o-hafnium oxide (Pca2_1, No. 29), fluorine substituting for oxygen adjacent to carbon substituting for oxygen, charge +2, spin 1/2, on the O site with 3 Hf at a mean 2.10 Å and the O site with 3 Hf at a mean 2.10 Å, about C1 symmetry, nucleus: O with 3 Hf at 2.04 to 2.12 Å, 2.71 Å from the atom with the most spin by r2SCAN on HSE06 geometries (remark: the electron may be partly the host's own) → quadrupole coupling eQVzz/h of ¹⁷O 1.74 MHz, net spin on the atom (in its Voronoi cell) 0.023 electrons
monoclinic zirconia, niobium substituting for zirconium adjacent to fluorine substituting for oxygen, charge 0, spin 1, on the O site with 3 Zr at a mean 2.09 Å, about C1 symmetry, nucleus: O with 3 Zr at 2.13 to 2.25 Å and 1 Nb at 2.20 Å, 2.2 Å from the atom with the most spin by r2SCAN on HSE06 geometries → quadrupole coupling eQVzz/h of ¹⁷O -0.94 MHz, net spin on the atom (in its Voronoi cell) 0.062 electrons
beta-gallium oxide, cadmium substituting for gallium, charge +1, spin 1, on the Ga site with 6 O at a mean 2.00 Å, about Cs symmetry, nucleus: O with 2 Ga at 1.83 Å and 1 Cd at 2.06 Å, 3.14 Å from the atom with the most spin by r2SCAN on HSE06 geometries → quadrupole coupling eQVzz/h of ¹⁷O 7.85 MHz, net spin on the atom (in its Voronoi cell) 0.154 electrons
low quartz (silica), interstitial sodium atom adjacent to zirconium substituting for silicon, charge 0, spin 1/2, about C1 symmetry, nucleus: O with 1 Si at 1.58 Å, 1 Zr at 2.06 Å and 1 Na at 2.14 Å, 2.06 Å from the atom with the most spin by r2SCAN on HSE06 geometries (remark: this charge is never the stable one) → quadrupole coupling eQVzz/h of ¹⁷O -3.27 MHz, net spin on the atom (in its Voronoi cell) 0.047 electrons
tetragonal strontium titanate, technetium substituting for titanium, charge +1, spin 1, about C1 symmetry, nucleus: O with 1 Ti at 1.90 Å, 1 Tc at 2.01 Å and 2 Sr at 2.71 to 2.75 Å, 2.01 Å from the atom with the most spin by r2SCAN on HSE06 geometries (remark: some of the distortion may be the host's own) → quadrupole coupling eQVzz/h of ¹⁷O -2.70 MHz, net spin on the atom (in its Voronoi cell) 0.072 electrons
hexagonal La2O3 (P-3m1), Sr on La's site next to a vacancy of O, charge 0, spin 1/2, on the O site with 6 La at a mean 2.73 Å, about Cs symmetry, nucleus: O with 4 La at 2.30 to 2.45 Å, 2.3 Å from the atom with the most spin by r2SCAN on HSE06 geometries → quadrupole coupling eQVzz/h of ¹⁷O -0.43 MHz, net spin on the atom (in its Voronoi cell) 0.006 electrons
alpha-Al2O3 (R-3c), Mg on Al's site next to Zn on Al's site, charge 0, spin 1, about C1 symmetry, nucleus: O with 3 Al at 1.87 to 2.00 Å and 1 Zn at 2.05 Å, 2.63 Å from the atom with the most spin by PBEsol on HSE06 geometries (remark: the sign means little, as η is near 1) → quadrupole coupling eQVzz/h of ¹⁷O -2.82 MHz
rutile germanium dioxide, fluorine substituting for oxygen adjacent to arsenic substituting for germanium, charge +1, spin 1/2, about Cs symmetry, nucleus: O with 1 As at 1.78 Å and 2 Ge at 1.93 to 1.95 Å, 1.78 Å from the atom with the most spin by r2SCAN on HSE06 geometries (remark: this charge is never the stable one) → quadrupole coupling eQVzz/h of ¹⁷O 8.34 MHz, net spin on the atom (in its Voronoi cell) 0.025 electrons